## GaAlAg2S4 in I-4
DFT-r2SCAN results
theoretical smallest direct gap: 2.028 eV

## bismuth oxyfluoride in P3m1
HSE06+D3 results
remark: doubtful: it relaxed to a cell whose proportions differ from the given one's by over 8%
theoretical smallest direct gap: 4.002 eV
median energy of the optical transitions: 7.945 eV
measured: BiOF (P4/nmm): band gap = 3.4 eV

## SiH3F2NOS in P-1, at 0.5 GPa
B1WC results
theoretical smallest direct gap: 7.149 eV

## InAlPd2Ta2 in P-4m2
WC results
theoretical smallest direct gap: 0.288 eV